| Compound | Space group | System | Method | Remark | Result |
|---|---|---|---|---|---|
| CsNaSe | No. 129 | neutral hydrogen at an interstitial site, 24-atom simulation cell | r2SCAN | - | total magnetization of the cell 1 Bohr magnetons; largest atomic spin magnetic moment 0.339 Bohr magnetons |
| Ba2SrZn | - | (110) film, about 8 Å thick | optB88-vdW | - | workfunction 1.0 eV |
| CaIr2RhAl4 | R-3m | - | r2SCAN+SOC | - | N(E) within ~0.4 eV of E_F 0.239 states/eV per atom |
| Hf₂TiN₂ | No. 12 | - | PET-OMat-S (machine-learned potential) | - | volume per atom 13 Å3/atom |
| YAgSSe(10-11) surface | No. 166 | d_slab = 11.2 Å | HISS | - | calculated minimum direct band gap 2.577 eV |
| Sc₅GaN₆ | No. 12 | - | HSE06 | - | calculated minimum direct band gap 2.453 eV |
| Rb₂SiS₃ | No. 12 | substitutional cesium impurity at the rubidium site (5-fold site), sublattice concentration 1/12 | r2SCAN+rVV10 | - | substitution energy E_sub -0.1 eV |
| ZnSe | - | substitutional germanium impurity at the zinc site, sublattice concentration 1/16 | PBEsol+D3 | doubtful: it includes the strain energy of another functional's geometry | substitution energy E_sub 1.7 eV |